| crystal | symmetry | case | functional | remark | result |
|---|---|---|---|---|---|
| cubic GaAlNb6 | Pm-3 | periodic 1/1 multilayer | PBEsol | - | V/N 16.9 Å^3/atom |
| ZrSSe | - | sheet, double layer, interlayer rotation 180°, S–S eclipsed across the interface | optB88-vdW | doubtful | CBM depth below vacuum 5.52 eV |
| monoclinic AuAgCs2O2 | C2/m | periodic 1/1 multilayer | r2SCAN+D3(BJ) | - | hole effective mass (harmonic mean over directions) 0.594 m_e |
| orthorhombic CdLaLiAs2 | Pmmm | - | rSCAN | - | density of electronic states g(E) within roughly 0.4 eV on either side of the Fermi level 0.303 states/eV per atom |
| ThBi3 | Pm-3m | - | SCAN | - | theoretical energy band gap 0.00 eV |
| tetragonal GaAlLa2O6 | P4/mmm | periodic 1/1 multilayer | MACE-MPA-0 (machine-learned potential) | - | formation energy per atom -3.12 eV per atom |
| Bi2Te2S | - | sheet, double layer, interlayer rotation 180°, Te–Te eclipsed across the interface | r2SCAN+D3(BJ) | - | theoretical lowest direct band-gap energy E_dir 1.261 eV |
| HfSTe | - | sheet, 180°-twisted bilayer, S-on-Hf stacking | LDA (VWN) | - | density of electronic states g(E) within roughly 0.2 eV on either side of the Fermi level 0.331 states/eV per atom |
| TaWN | R-3m | 2 + 2 superlattice | LDA | - | density of electronic states g(E) within roughly 0.4 eV on either side of the Fermi level 0.487 states/eV per atom |
| SnSb2Te4 | - | sheet, two layers, parallel, Te over a deeper Te | HSE06@PBE | - | CBM depth below vacuum 4.18 eV |
| AlAsS2Se2 | P-4 | - | PBE+D3(BJ) | - | V/N 25.9 Å^3/atom |
| ScBiSe2Te | - | sheet, two layers, parallel, Te over Se | PBE+D3(BJ) | - | interlayer binding energy of the bilayer 0.260 J/m2 |
| trigonal BiAlGaSb | P3m1 | periodic 2/2 multilayer | PBEsol | - | V/N 30.3 Å^3/atom |
| GeSiO4 | P21 | - | RPBE | - | formation energy per atom -1.90 eV per atom |
| tetragonal NiCoSi2Ge2 | P4mm | periodic 1/1 multilayer | PW91 | - | density of electronic states g(E) within roughly 0.4 eV on either side of the Fermi level 0.260 states/eV per atom |
| monoclinic SnPdAgCu | Pm | periodic 1/1 multilayer | PBEsol | - | formation energy per atom -0.20 eV per atom |